DFT results

1. TlIr2Sm5 [I4/mcm, no. 140]: r²SCAN (remark: 4f moments left out) magnetic moment 0.09 μB per atom